{"formula": "SbSe2", "sg": "C2/m, #12", "case": "C2/m symmetry prior to optimization", "xc": "r2SCAN+D3(BJ)", "minimum nearest-neighbour distance for Sb [Å]": 2.598}